DFT results

production of NH2⁻ plus Si(NH2)3 by dissociative attachment of a free electron to vapor-phase Si(NH2)4 by CCSD(T)//ωB97X-D3(BJ) (remark: not checked against measurements) => 0 K thermochemical threshold energy 4.16 eV
gas-phase ion-pair formation e⁻ + n-C6H14 → CH3CH2CHCH2CH2CH3⁺ + H⁻ + e⁻, parent molecule: hexane by CCSD(T)//ωB97X-D3(BJ) (remark: not checked against measurements) => 0 K thermochemical threshold energy 10.46 eV
gas-phase dissociative electron attachment e⁻ + SiF(NMe2)3 → Si(NMe2)3⁻ + F by r2SCAN-D4//ωB97X-D3(BJ) (remark: not checked against measurements) => 0 K thermochemical threshold energy 5.95 eV
gas-phase dissociative ionization e⁻ + PhNO2 → Ph⁺ + NO2 + 2 e⁻, parent molecule: nitrobenzene by PBE0-D3(BJ)//ωB97X-D3(BJ) => 0 K thermochemical threshold energy 11.28 eV
gas-phase dissociative ionization e⁻ + Mo(CNMe) → Mo + CNMe⁺ + 2 e⁻, CNMe: methyl isocyanide by r2SCAN-D4//ωB97X-D3(BJ) (remark: not checked against measurements; a ground state's spin is unsure) => 0 K thermochemical threshold energy 11.96 eV
dissociative electron attachment to gas-phase (CuF)2 yielding CuF⁻ and CuF by B2GP-PLYP-D3(BJ)//ωB97X-D3(BJ) (remark: not checked against measurements) => 0 K thermochemical threshold energy 0.66 eV
dipolar dissociation (DD) channel e⁻ + TiCl2(OH) → Cl⁻ + [TiCl(OH)]⁺ + e⁻ (gas phase) by B2GP-PLYP-D3(BJ)//ωB97X-D3(BJ) (remark: not checked against measurements) => 0 K thermochemical threshold energy 8.60 eV
reaction ScOBr(g) + e⁻ → ScBr⁺(g) + O(g) + 2e⁻ by CCSD(T)//ωB97X-D3(BJ) (remark: not checked against measurements; some of this molecule's thresholds have a large triples correction) => 0 K thermochemical threshold energy 13.83 eV
gas-phase dissociative ionization e⁻ + dmbd → CH3C(CH2)C(CH)CH3 + H⁺ + 2 e⁻, parent molecule: 2,3-dimethyl-1,3-butadiene by r2SCAN-D4//ωB97X-D3(BJ) => 0 K thermochemical threshold energy 18.13 eV
gas-phase dissociative electron attachment e⁻ + MgMeCl → MgMe + Cl⁻ by CCSD(T)//ωB97X-D3(BJ) (remark: not checked against measurements) => 0 K thermochemical threshold energy 1.40 eV
gas-phase dissociative ionization e⁻ + NiCp → Ni + Cp⁺ + 2 e⁻ by ωB97M-V//ωB97X-D3(BJ) (remark: not checked against measurements; unsure, as CCSD(T) disagrees) => 0 K thermochemical threshold energy 11.25 eV
the gas-phase dissociative ionization e⁻ + HfCl3(OPh) → HfCl3 + OPh⁺ + 2 e⁻ by ωB97M-V//ωB97X-D3(BJ) (remark: not checked against measurements) => 0 K thermochemical threshold energy 13.15 eV
reaction RuF(OH)(g) + e⁻ → Ru(OH)⁺(g) + F(g) + 2e⁻ by CCSD(T)//ωB97X-D3(BJ) (remark: not checked against measurements) => 0 K thermochemical threshold energy 12.86 eV
gas-phase reaction e + RhI4 → RhI3⁺ + I + 2e with rearrangement of the fragment ion by r2SCAN-D4//ωB97X-D3(BJ) (remark: not checked against measurements; a ground state's spin is unsure) => 0 K thermochemical threshold energy 10.65 eV
reaction IrO4(g) + e⁻ → IrO3⁺(g) + O(g) + 2e⁻ by r2SCAN-D4//ωB97X-D3(BJ) (remark: not checked against measurements) => 0 K thermochemical threshold energy 13.52 eV
the gas-phase dissociative electron attachment e⁻ + NiHBr → NiH⁻ + Br by ωB97M-V//ωB97X-D3(BJ) (remark: not checked against measurements; a ground state's spin is unsure) => 0 K thermochemical threshold energy 2.40 eV